Calculated properties

Task: estimate the optB88-vdW on rev-vdW-DF2 geometries result for an ordered monolayer of the thiol C11H24OS (R-SH → RS* + ½ H2, R = 11-hydroxyundecyl) on bare Cu(100) (3.94 molecules per nm², 1 per cell) (remark: this kind of calculation missed its lab check; without the metal adatoms that real thiolates bind; such changes were mostly too negative; noisy by about 0.05 eV).
Answer: work function difference (coated minus uncoated) -1.52 eV

Task: estimate the BEEF-vdW on rev-vdW-DF2 geometries result for an ordered monolayer of the thiol C11H22S (R-SH → RS* + ½ H2, R = undec-10-enyl) on clean W(110) (3.54 molecules per nm², 1 per cell) (remark: this kind of calculation missed its lab check; such changes were mostly too negative).
Answer: work function difference (coated minus uncoated) -1.46 eV

Q: What does r2SCAN+rVV10 on rev-vdW-DF2 geometries give for an ordered monolayer of the phosphonic acid C18H39O3P (R-PO(OH)2 → RPO3H* + ½ H2, R = octadecyl) on bare Mo(110) (4.77 molecules per nm², 1 per cell) (remark: this kind of calculation missed its lab check; such changes were mostly too negative)?
A: The work function difference (coated minus uncoated) is -2.81 eV.

Q: What does rev-vdW-DF2 give for an ordered monolayer of the phosphonic acid C12H11O3P (R-PO(OH)2 → RPO3H* + H*, R = biphenyl-4-yl, H* on a surface anion) on bare α-Al2O3(0001) (2.56 molecules per nm², 1 per cell) (remark: this kind of calculation missed its lab check; such changes were mostly too negative; protons moved, so the layer isn't quite the equation's product; includes a rearrangement of the surface)?
A: The WF shift vs. uncoated substrate (flat-band vacuum-level step) is -0.65 eV.

Q: What does r2SCAN+rVV10 on rev-vdW-DF2 geometries give for an ordered monolayer of the carboxylic acid C9H18O2 (R-COOH → RCOO* + H*, R = octyl, H* on a surface anion) on bare anatase TiO2(101) (3.45 molecules per nm², 2 per cell) (remark: this kind of calculation missed its lab check; such changes were mostly too negative; protons moved, so the layer isn't quite the equation's product)?
A: The WF shift vs. uncoated substrate (flat-band vacuum-level step) is -1.51 eV.

Task: estimate the rev-vdW-DF2 result for an ordered monolayer of the thiol C2H6S (R-SH → RS* + H*, R = ethyl, H* on a surface anion) on unmodified HfO2(-111) in the monoclinic phase (2.29 molecules per nm², 1 per cell) (remark: this kind of calculation missed its lab check; such changes were mostly too negative).
Answer: WF shift vs. uncoated substrate (flat-band vacuum-level step) -0.80 eV

Task: estimate the r2SCAN+rVV10 on rev-vdW-DF2 geometries result for an ordered monolayer of the carboxylic acid C9H18O2 (R-COOH → RCOO* + H*, R = octyl, H* on a surface anion) on uncoated Cu2O(111) substrate (4.84 molecules per nm², 3 per cell) (remark: this kind of calculation missed its lab check; such changes were mostly too negative; a non-stoichiometric surface may be more stable; not every molecule is bonded to the surface; protons moved, so the layer isn't quite the equation's product; includes a rearrangement of the surface).
Answer: WF shift vs. uncoated substrate (flat-band vacuum-level step) -1.57 eV